Simulation summary

HSE06-D3(BJ)//r2SCAN+rVV10 predicts that the etch step (*O)SiF3 + HF(g) + NH3(g) → *OH + NH3(g) + SiF4(g) (HF breaking the last Si-O back bond, with NH3 as the proton's relay; once the site has reacted with 2 HF) on non-crystalline SiO$_{2}$ with free OH at an areal density of 1.4 nm⁻² (surface Si with pre-reaction bonds to F of 1.56, 1.57 and 1.58 Å and to O of 1.59 Å, of which the 1.59 Å one breaks, lateral cell area 1.45 nm²) (remark: not checked against measurements; one patch of a glass that a learned potential made; one site of one small amorphous model; the surface is metastable, as it has a lower form) has a co-adsorption energy of both molecules before reaction (negative if bound) of -1.46 eV and a reaction energy (from the separated reactants to the separated products) of 0.11 eV.